1. Sn-substituted 4H-SiC (P63mc, 2.08% of Si atoms replaced, dopant density 1.0×10²¹ cm⁻³), uncharged dopants in a regular array, each on a hexagonal site next to 4 carbon atoms, r2SCAN lattice as before doping, 3m symmetry at the dopant, SOC ignored: LAK on r2SCAN geometries (remark: the same calculation in HSE06 missed its lab check; another form is close in energy, and other methods may prefer it) computed Δ(EC − EV) on doping for the host-like band edges 0.000 eV
2. Si3Ge (P-4m2) with Bi on 12.5% of the Ge sites (1.5×10²¹ cm⁻³), ordered alloy, periodic array of neutral dopants, at the undoped r2SCAN lattice, no spin-orbit coupling: TASK on r2SCAN geometries (remark: the same calculation in HSE06 missed its lab check) computed Δ(EC − EV) on doping for the host-like band edges -0.412 eV